Computed values

strontium titanium tin oxide Sr₃Ti₂SnO₉ (space group #164) by MACE-MPA-0 (machine-learned potential) (remark: without LO-TO splitting) -> highest zone-center phonon frequency 784 cm-1
scandium gallium aluminum nitride ScGaAlN₃ (space group #107), at 7.5 GPa by r2SCAN -> lowest optical phonon at the zone centre (negative if imaginary) 156.1 cm⁻¹, mean lattice thermal conductivity at 300 K 8.323 W/(m K), lattice thermal conductivity across the c axis at 300 K 9.442 W/(m K), lattice thermal conductivity along the c axis at 300 K 6.083 W/(m K), mean lattice thermal conductivity at 300 K with a single isotope of each element 8.340 W/(m K)